Formula  Space group  System  Method  Substitution energy E_sub [eV]
Pd8AuSn2  P-1  Ga substituting for Sn, 1 in 6  DFT (PBEsol)  -0.1